| formula | symmetry | system | method | remark | result |
|---|---|---|---|---|---|
| tungsten nitride W2N | No. 141 | interstitial Nb (Nb_i) diffusion | r2SCAN | - | QTAIM charge of Nb in the ground-state configuration 1.52 e; magnetic moment of Nb in the lowest-energy state 0 μ_B; ΔV_rel (ground state) 33.6 Å3; d_min(Nb-N) in the lowest-energy configuration 1.95 Å |
| niobium interstitial in amorphous NbN | - | initial guess: largest voids, structure relaxed, mean across sites | r2SCAN | a learned potential made the glass | Bader charge of Nb at the saddle point of the lowest-barrier hop 1.44 e; volume assigned to niobium by Bader partitioning at the transition state of the lowest-activation-energy hop 14.1 Å3; magnetic moment of Nb at the saddle point of the lowest-barrier hop 0 μ_B; NN distance of Nb (saddle point, lowest-barrier hop) 2.00 Å |
| titanium carbide TiC | No. 225 | one extra Nb atom, on a Ti site, having kicked out the Ti atom | r2SCAN | - | QTAIM atomic charge q(Nb) 1.96 e; Nb site moment, m(Nb) 0 μ_B; V_rel 25.2 Å3; d_min(Nb-C) 2.15 Å |
| vanadium nitride VN | No. 187 | interstitial Nb (Nb_i) diffusion | r2SCAN | - | Bader charge on Nb at the saddle point 1.44 e; magnetic moment of Nb at the transition state 0 μ_B; saddle-point relaxation volume 25.5 Å3; nearest niobium-nitrogen distance at the transition state 1.91 Å; nearest niobium-vanadium distance at the transition state 2.17 Å |